First-principles data

Crystal & Symmetry & Case & Theory & Remark & Result \\
\hline
Cs2AgBiBr6 & Fm-3m, No. 225 & at 2 gigapascals & r2SCAN & - & hole mass (harmonic mean over directions) 0.343 m_e \\
BaSr3Te2Br4 & Pm & - & HSE06+D3(BJ) & - & bulk modulus 22 GPa \\
HfRh2Pt & P4/mmm, No. 123 & - & PBEsol & - & density of states within about 0.2 eV of the Fermi level 0.629 states/eV per atom; mean Fermi velocity 4.846 10⁵ m/s; shear modulus (Hill average) 141.1 GPa; Young's modulus (Hill average) 357.1 GPa; elastic constant C11 397.4 GPa; elastic constant C12 179.3 GPa \\
Nb3TiCN2 & Immm, No. 71 & - & PBEsol & - & density of states within about 0.2 eV of the Fermi level 0.496 states/eV per atom; shear modulus (Hill average) 148.5 GPa; Young's modulus (Hill average) 376.1 GPa; Poisson's ratio (Hill average) 0.266; longitudinal speed of sound in a polycrystal 7.912 km/s; transverse speed of sound in a polycrystal 4.468 km/s \\
BaSr2Te3 & P-3m1 & - & DSH & - & calculated smallest direct gap 3.554 eV \\
K2Mg2AsSb & P4mm & - & PBEsol+D3 & - & volume 28.0 Å³ per atom \\
CaC2N2Se2 & C2/c, No. 15 & - & HSE06+BSE & - & binding energy of the lowest direct exciton 1.018 eV; refractive index at 589 nm with excitons 2.192 \\
LaHf2Hg3In6 & C2/m, No. 12 & - & SOGGA & - & energy of formation -0.29 eV per atom \\
ScBiO4 & C2/c, No. 15 & in the YBiO4 lattice & r2SCAN & - & lowest optical phonon at the zone centre (negative if imaginary) 92.74 cm⁻¹ \\
Mg3V2O8 & Cmce, No. 64 & biaxially strained by +1% in the (001) plane, cell otherwise fixed & PBEsol & without LO-TO splitting & top optical phonon 901 cm⁻¹ \\
AlBAs2 & P-4m2, No. 115 & -0.75% equibiaxial strain in (001) & PBEsol & - & volume 17.7 Å³ per atom \\
CsMgP & P4/nmm, No. 129 & - & M05 & - & calculated band gap 2.90 eV \\
tetragonal LaVO4 & - & +2% [001] uniaxial strain & PBEsol & - & energy relative to the unstrained cell 4.136 meV/atom; uniaxial stress, positive in tension 4.460 GPa \\
AuPd2In3 & P4/mmm & - & PET-MAD-S 1.6 (machine-learned potential) & - & lowest optical phonon at the zone centre (negative if imaginary) 42.17 cm⁻¹ \\
SrAgSi3 & I4mm & - & MACE-MPA-0 (machine-learned potential) & - & energy of formation -0.20 eV per atom \\
AuPbSb & F-43m, No. 216 & - & PET-OMat-S (machine-learned potential) & - & lowest optical phonon at the zone centre (negative if imaginary) 57.00 cm⁻¹ \\